First-principles data

- triclinic bismuth manganese tin oxide BiMn2SnO6 (P1): r2SCAN+U number of electrons in occupied 6s states per Bi atom 1.8, centre of gravity of the occupied Bi 6s states with respect to the top of the valence band -8.71 eV, number of electrons in occupied 6p states per Bi atom 1.3, centre of gravity of the occupied Bi 6p states with respect to the top of the valence band -4.55 eV, number of electrons in occupied 3d states per Mn atom 5.0, centre of gravity of the occupied Mn 3d states with respect to the top of the valence band -3.04 eV
- trigonal intermetallic SrMg2InSn2 (P-3m1): DFT (r2SCAN) number of electrons in occupied 5p states per Sn atom 3.7, mean energy of the filled tin 5p states measured from the Fermi level -1.85 eV
- orthorhombic intermetallic Mn5PdPt4 (Pmmm): DFT (r2SCAN) number of electrons in occupied 3d states per Mn atom 5.5, mean energy of the filled manganese 3d states measured from the Fermi level -3.82 eV, number of electrons in occupied 4d states per Pd atom 9.4, mean energy of the filled palladium 4d states measured from the Fermi level -3.75 eV, number of electrons in occupied 5d states per Pt atom 9.1, mean energy of the filled platinum 5d states measured from the Fermi level -4.04 eV
- SnGe2As4 (P-42m): r2SCAN+rVV10 number of electrons in occupied 5s states per Sn atom 1.3, centre of gravity of the occupied Sn 5s states with respect to the top of the valence band -7.72 eV, number of electrons in occupied 5p states per Sn atom 2.3, number of electrons in occupied 4s states per Ge atom 1.4, centre of gravity of the occupied Ge 4s states with respect to the top of the valence band -9.07 eV, number of electrons in occupied 4p states per Ge atom 2.5